With PBEsol on HSE06 geometries, we obtain for an N dangling bond (backed by two Si) (charge +1; 0.2 Å into the Si0.75Ge0.25 from the interface; nearest its centre are N at 0.0 Å, Si at 1.7 Å and Si at 1.7 Å) in a stack of nitrided SiO2 on Si0.75Ge0.25(110) strained to silicon (remark: atoms' shifts narrowly missed their lab check; one small model of the interface; the defect has rebonded away from its first site) an initial-state Si 2p XPS shift produced by the defect at a single atomic site 3.9 Å from its center of 0.21 eV, an initial-state O 1s XPS shift produced by the defect at a single atomic site 3.9 Å from its center of -0.04 eV, an initial-state Si 2p XPS shift produced by the defect at a single atomic site 4.0 Å from its center of 0.36 eV and an initial-state Ge 2p XPS shift produced by the defect at a single atomic site 4.0 Å from its center of 0.30 eV.
Calculations on interstitial H (charge +1; 8.3 Å into the Si0.5Ge0.5 from the interface; nearest its centre are H at 0.0 Å, Si at 1.6 Å and Ge at 1.7 Å) in a stack of Si0.5Ge0.5 grown pseudomorphically on Si(001) with PBEsol on HSE06 geometries (remark: atoms' shifts narrowly missed their lab check; one small model of the interface) yield a mean initial-state Si 2p core-level shift (CLS) in binding energy due to the defect for 2 atoms at 4.2 Å from its centre of 0.24 eV.
Calculations on interstitial H (charge -1; 6.8 Å into the 4H-SiC from the interface; nearest its centre are H at 0.0 Å, Si at 1.8 Å and Si at 1.8 Å) in a stack of nitrided SiO2/4H-SiC(11-20) with PBEsol on HSE06 geometries (remark: atoms' shifts narrowly missed their lab check; one small model of the interface) yield a mean initial-state Si 2p core-level shift (CLS) in binding energy due to the defect for 4 atoms at 1.8 Å from its centre of -0.46 eV, a mean initial-state C 1s core-level shift (CLS) in binding energy due to the defect for 6 atoms at 2.2 Å from its centre of -0.56 eV and a mean initial-state Si 2p core-level shift (CLS) in binding energy due to the defect for 6 atoms at 3.6 Å from its centre of -0.41 eV.
With PBEsol on HSE06 geometries, we obtain for an O vacancy (charge +2; 4.8 Å into the amorphous SiO2 from the interface; nearest its centre are O at 2.5 Å, O at 2.6 Å and Si at 2.6 Å) in a stack of a-Al2O3-coated a-SiO2 (remark: atoms' shifts narrowly missed their lab check; one small model of the interface; atoms move off their sites) a defect-induced Si 2p BE shift without final-state effects (one atom 3.9 Å from the defect center, 2nd highest signed value of the 3 site types there) of 1.00 eV, an initial-state Si 2p BE shift due to the defect for the atom with the highest of 3 distinct values 3.9 Å from its center of 1.39 eV, a mean initial-state O 1s core-level shift (CLS) in binding energy due to the defect for 2 atoms at 3.9 Å from its centre of 0.90 eV and an initial-state Si 2p XPS shift produced by the defect at a single atomic site 4.0 Å from its center of 0.93 eV.